First-principles data

Within ωB97M-V/C-PCM//B3LYP-D4, the aqueous oxidation of the Si-H bond of Si(SiH3)(CH3)(OH)-H (a cluster model of silicon with carbon) by HO2⁻ (explicit solvation by 3 extra waters, 1 molar etchant, oxidation in more than one elementary step) (remark: this method missed its lab check; the change with temperature is unreliable) is found to have a common logarithm of the transition-state theory (TST) rate per bond per second in 1 molar etchant at 80 °C of 3.7.
NH2CH2CH2NH2 on Al/Ni-terminated NiAl(110) was studied in rev-vdW-DF2, where its ΔZPE of adsorption equals 0.1 eV, its sum of net atomic Bader charges over the adsorbate equals -0.15 e, its adsorption-induced work function shift Δφ for a surface area of 0.94 nm² per adsorbate equals -1.86 eV and its highest harmonic vibrational frequency of the adsorbate equals 3339 cm-1.
Within DFT-r2SCAN, a vacancy of Si next to interstitial O in diamond cubic Si in Fd-3m (net spin 0 μB at charge 0 and 1 μB at charge -1) (remark: such values missed their lab check) is found to have an emission FWHM at 0 K for hole capture in charge state -1 of 0.10 eV.
CsCl-type RuSi(110) with one adsorbed F atom per cell (96 Å² surface cell) was studied in r²SCAN + Boltzmann transport (remark: this method missed its lab check on pure metals; a wider cell would probably scatter more), where its diffuse scattering fraction 1 - p (0 for specular scattering) equals 0.357, its direction-averaged (ρ − ρ_bulk)·d per surface of a thick film equals 11.72 μΩ cm nm, its thickness-normalised excess resistivity Δρ·d for one surface of a thick film, current in the [001] direction equals 7.30 μΩ cm nm, its thickness-normalised excess resistivity Δρ·d for one surface of a thick film, current in the [1-10] direction equals 16.32 μΩ cm nm, its σ_diff per defect equals 8.1 Å² and its defect-induced increase in the resistivity-thickness product, scaled to a defect density of 1 nm⁻² equals 2.64 μΩ cm nm.
Within DFT-r2SCAN, an O atom (bonded to 1 In and 2 Ga; 3.80 Å from the defect) at interstitial H (charge -1; as H on metal; nearest metals Zn at 1.8 Å, In at 1.9 Å, Ga at 2.6 Å, Zn at 2.7 Å and Ga at 3.4 Å) in InGaZnO4 (amorphous, low density, 5.53 g/cm³) (remark: not checked against measurements; a learned potential made the glass; usually not the lowest form at this charge; without the cell's charged background, about 0.2 eV higher per unit of positive charge; with the core hole its sign may differ) is found to have a ΔEB(O 1s, initial state) with respect to the pristine-film O average of -0.29 eV and an initial-state O 1s core-level shift (CLS) from the same atom's binding energy in the pristine structure of 0.15 eV.
Within transition-state theory on optB88-vdW//r²SCAN+rVV10, the reaction O-[C3H9Si]* + MoO2Cl2 → O-MoOCl2(O[C3H9Si])* at a full inhibitor layer of (dimethylamino)trimethylsilane (bound by SiMe3(NMe2) + H* → SiC3H9* + C2H7N; 3.4 per nm²) on amorphous TiO2 with 4.1×10¹⁴ OH/cm² (10 Pa gas pressure, 1.46 nm² cell) (remark: not checked against measurements; one patch of a glass that a learned potential made; with estimated vibrations) is found to have an Arrhenius activation energy of the reaction from the adsorbed state at 400 °C of 1.27 eV, a log10 of the forward rate constant from the adsorbed state (s⁻¹) at 400 °C of 2.2, a log10 of the rate constant of the reverse reaction in s⁻¹ at 400 °C of 3.1 and a log10 of the forward turnover frequency in s⁻¹ at 400 °C, neglecting the reverse reaction of -6.6.
A full inhibitor layer of 1,2,4-triazole (bound by triazole + OH* → C2H2N3* + H2O) on amorphous HfO2 with 6.7×10¹⁴ OH/cm² (surface cell area 1.19 nm², 4.2 molecules nm⁻²) was studied in optB88-vdW//r²SCAN+rVV10 (remark: r2SCAN+rVV10 missed its lab check on layers' densities and losses; one patch of a glass that a learned potential made), where its mean reaction energy, ΔE_rxn, per molecule equals -0.36 eV and its ΔE_rxn for re-adsorbing the most weakly bound molecule equals -0.21 eV.
The reaction [C6H5N]H* + Mo(NtBu)2(NMe2)2 → [C6H5N]Mo(NtBu)2(NMe2)* + HNMe2 (Mo(NtBu)2(NMe2)2 = bis(tert-butylimido)bis(dimethylamido)molybdenum) at a full inhibitor layer of aniline (bound by aniline + OH* → C6H6N* + H2O; 4.5 per nm²), less one molecule per cell, on amorphous Al2O3 with 7.2×10¹⁴ OH/cm² (10 Pa gas pressure, 1.11 nm² cell) was studied in transition-state theory on optB88-vdW//r²SCAN+rVV10 (remark: not checked against measurements; crowded by its periodic images; one patch of a glass that a learned potential made; the slab has a lower form; with estimated vibrations), where its Arrhenius activation energy of the reaction from the adsorbed state at 250 °C equals 2.70 eV and its log10 of the forward rate constant from the adsorbed state (s⁻¹) at 250 °C equals -15.9.
Manganese on a ruthenium site at an I2-type (0001) stacking fault in Ru in P6_3/mmc was studied in RPBE on r²SCAN geometries (remark: not checked against measurements), where its segregation energy at the site closest to the fault plane (negative = bound) equals -0.144 eV.
Within r²SCAN+rVV10, an unsupported 7-cation-layer ZrO2 (100) slab cleaved from the monoclinic P21/c phase (clean slab) (remark: the same calculation in HSE06 missed its lab check; the k-mesh can miss a band edge) is found to have a bulk-based ionization potential (IP) of the surface with higher E_vac of 7.78 eV and an ionisation energy I from bulk Ev at the face with lower E_vac of 7.49 eV.
Within DFT-r2SCAN, As(In) in InP (lowest-energy configuration for each charge state) is found to have a one third of the trace of the isotropic elastic dipole tensor, Tr(P)/3, in the +2 charge state with the Fermi energy at the valence-band edge (positive if the defect expands the lattice) of -1.8 eV.
Within r²SCAN+rVV10//rev-vdW-DF2, MoBr4* + Si* → MoBr3* + SiBr* on Si-terminated tetragonal MoSi2(112) (remark: the same calculation in rev-vdW-DF2 missed its lab check; a lower path, on which other bonds change too, may exist) is found to have a barrier height from the separately adsorbed reactants of 1.28 eV.
Within r²SCAN+rVV10, SiPh(OMe)3 adsorbed on bare Mo(110) (coverage 0.65 per nm², intact) is found to have an adsorbate charge state from Bader charge analysis (net charge, electron gain negative) of -1.30 e and a change in work function on adsorption (ΔΦ) of -1.34 eV.
monoclinic (P21/c) Hf0.5Zr0.5O2 with La on 12.5% of the cation sites and F on 6.25% of the anion sites (stress-free, one quasi-random Hf14Zr14La4O60F4 cell) was studied in DFT-r2SCAN (remark: not checked against measurements), where its pseudocubic lattice parameter, shortest axis equals 5.242 Å, its bpc (apc ≤ bpc ≤ cpc) equals 5.245 Å and its maximum pseudocubic lattice parameter equals 5.404 Å.
N(i) in AlLi in Fd-3m was studied in r²SCAN + defect scattering theory (remark: not checked against measurements; another form has nearly the same energy), where its residual resistivity per atomic percent in the dilute limit equals 90.5 μΩ cm per at.%.
Within CCSD(T)//ωB97X-D3(BJ), the gas-phase dissociation ZnH(OiPr) → ZnH + OiPr (remark: not checked against measurements) is found to have a 0 K bond dissociation energy of 4.06 eV.
Within PBE0-D3(BJ)//ωB97X-D3(BJ), the product complex of the gas-phase silylation MoO2(acac)2 + SiH4 → MoO2(SiH3)(acac) + Hacac (singlet; Hacac: acetylacetone (enol), acac: acetylacetonate) (remark: not checked against measurements) is found to have a H − H(separated reactants) at 298 K of 36.3 kJ mol⁻¹.
The reaction O-H* + Si(nPr)Cl3 → O-Si(nPr)Cl2* + HCl (Si(nPr)Cl3 = trichloro(propyl)silane) on methylated amorphous SiO2 with 2.8 × 10¹⁴ Si-CH3/cm² and 1.4 × 10¹⁴ OH/cm² (SiOCH model) (1.45 nm² of surface per supercell) was studied in r²SCAN+rVV10 (remark: this method missed its lab check on barriers; one patch of a glass that a learned potential made; the slab may have a lower form), where its surface reaction barrier starting from the adsorbed state equals 1.07 eV and its transition-state level, with the zero of energy at the separated reactants equals 0.43 eV.
the isolated neutral Ne–Cs diatomic system (lowest state found, positive when the dipole vector (− to +) points toward Cs) was studied in scalar-relativistic r²SCAN (remark: the basis may hold a barely bound electron too tightly), where its dipole moment function μ(R) at R = 0.35 Å equals 0.87 D.
Within RPBE//r²SCAN+rVV10, the reaction Sc(CH3)2* + F* + Al(CH3)3(g) → Sc(CH3)3* + AlF(CH3)2(g) at a top Sc atom (originally bonded to 6 F) on sixfold-coordinated site on ScF3(100) (periodic surface cell, 1.62 nm² in area) (remark: not checked against measurements) is found to have a ligand-uptake reaction energy of 1.23 eV.
The ligand transfer F* + BCl3 → Cl* + BFCl2, which hands Cl to a top In atom (originally bonded to 3 O and 3 F) on fluorinated bixbyite In2O3(111), with 3.4 F per nm² (1.78 nm² cell) was studied in r²SCAN+rVV10, where its product-state length of the new Cl-In bond equals 2.62 Å.
Within PBE0-D3(BJ)//ωB97X-D3(BJ), the gas-phase ion-pair formation e⁻ + SiMe2(OSiMe3) → SiMe(OSiMe3)⁺ + CH3⁻ + e⁻ (remark: not checked against measurements) is found to have a thermodynamic threshold energy at 0 K of 9.88 eV.
the breaking of the Ta-O bond in a cluster model of Ta2O5, TaO(OH)2-OTaO(OH)2, on reaction with H2SO4 in the aqueous phase (3 additional H2O treated explicitly, pre-associated etchant at 1 mol dm⁻³, initial addition of the new group to the metal as an alternative to the lowest route found) was studied in PBE0-D3(BJ)/SMD//B3LYP-D4 (remark: this method missed its lab check; rough, as a constrained structure stands in for a saddle; the metal has fewer neighbors than in many solids, so may react far more easily than its film; the metal may hold too few waters; ωB97M-V's barriers on metals are below measured ones; forms with a further bridge, which can be much lower, were left out), where its Gibbs free energy barrier at 25 °C (largest rise from the reactants or any preceding minimum) equals 60.1 kJ mol⁻¹.
Within PBE0-D3(BJ)//ωB97X-D3(BJ), the dissociative attachment process e + GeH2(NH3) → H⁻ + GeH(NH3) in the gas phase (remark: not checked against measurements) is found to have a thermodynamic threshold energy at 0 K of 2.31 eV.
Within PBEsol at r²SCAN's lattice, C(Si)-N(C) in 4H-SiC (4H polytype, charge +1, Cs symmetry, local vibrational mode: the highest of 3) (remark: may lie within the host's longitudinal optical band) is found to have a harmonic vibrational frequency of 1020 cm-1.
Within transition-state theory on optB88-vdW//r²SCAN+rVV10 (no better than guessing on published processes), the initial uptake of RuO4 after the inhibitor 1,2,4-triazole (100 Pa; a full layer wherever it stays) on bare Cu(111) against SiOCH (modelled by methylated amorphous SiO2 with 2.8 Si-CH3 and 1.4 OH per nm²) (precursor supplied at 10 Pa) (remark: r2SCAN+rVV10 missed its lab check on sticking probabilities; first steps on ideal surfaces, not a film's selectivity; one patch of a glass that a learned potential made; the limits are for a further step that takes 1 s or no time; the slab may have a lower form; this approach missed its lab check on selectivity; uptake on Cu(111) is rough; uptake on SiOCH may be too low) is found to have a lower bound on the orders of magnitude by which uptake is faster on Cu(111) than on SiOCH at 350 °C of 3.7 and a log10(uptake rate on Cu(111) / uptake rate on SiOCH) at 350 °C, upper limit of 6.2.
Within r²SCAN+rVV10, Ba-doped polar orthorhombic HfO2 (Pca2₁) with Ba on 3.12% of cation sites and charge-compensating vacancies on 1.56% of O sites ((001) growth plane, -1% biaxial strain, disorder represented by a single quasi-random Hf31BaO63 supercell) (remark: not checked against measurements) is found to have a mean static dielectric constant at fixed strain of 20.4, a static relative permittivity εr along the film normal at constant strain of 21.7, a ⟨ε∞⟩ of 4.72, a κ along the long axis a (static, fixed strain) of 18.4, a strain-clamped static dielectric constant εbb of 21.1 and a low-frequency dielectric constant along [001], the polar axis, at constant strain of 21.7.
The reaction Si2H6(g) → SiH3* + SiH3* (dissociative adsorption) at the two atoms of one dimer (bare Ge and bare Ge) on otherwise H-saturated Ge(001)(2×1) (slab model with a 2.56 nm² lateral cell) was studied in RPBE//r²SCAN+rVV10 (remark: not checked against measurements), where its adsorption energy before reaction (negative if bound) equals 0.19 eV and its reaction energy relative to the separated reactants equals -1.19 eV.
The reaction Si-O + H2O → Si-OH + H-O of one molecule with one Si-O bond in Si22C22O33H66 supercell representing low-k OSG (SiCOH) with one terminal methyl per Si (minimum over the sampled bonds of this type) was studied in PBE0-D3(BJ) on r²SCAN+rVV10 geometries (remark: the same calculation in r2SCAN+rVV10 missed its lab check on reaction energies; the glass is a bond-switching model), where its ΔEr with respect to the isolated gas molecule and the empty glass host (exothermic if < 0) equals -0.53 eV.
Within DFT-r2SCAN, As(Ga) in monoclinic Ga2O3 (q = 0, 6-fold coordinated Ga site, host Ga–O bond lengths 1.94–2.07 Å) (remark: such values missed their lab check) is found to have a mean initial-state O 1s binding energy shift of 2 atoms at 1.9 Å from the defect centre, relative to the pristine crystal of 0.65 eV, a defect-induced change in the 1s binding energy of one oxygen atom 2.0 Å from the center of the defect (initial-state model, relative to the perfect crystal) of 0.21 eV, a defect-induced change in the 1s binding energy of one oxygen atom 2.2 Å from the center of the defect (initial-state model, relative to the perfect crystal) of -0.23 eV, a mean initial-state O 1s binding energy shift of 2 atoms at 2.4 Å from the defect centre, relative to the pristine crystal of -0.41 eV and a defect-induced change in the 1s binding energy of one oxygen atom 3.3 Å from the center of the defect (initial-state model, relative to the perfect crystal) of 0.14 eV.
Within HISS, an O vacancy in amorphous In-Ga oxide (In:Ga = 2:1) (180-atom sample no. 8) (remark: a learned potential made the glass; not checked against measurements; the highest saddle's energy is only estimated) is found to have a long-range Em from the lowest-energy site in the +2 charge state of 1.56 eV.
Within rev-vdW-DF2, RuCp2 adsorbed on Al-terminated RuAl(100) precovered with 5.0 C2H5 per nm² (slab area 1.61 × 10⁻¹⁴ cm² per cell) is found to have a sum of net atomic Bader charges over the adsorbate of 0.01 e, a ΔΦ_ads of -0.08 eV and a highest harmonic vibrational frequency of the adsorbate of 3154 cm-1.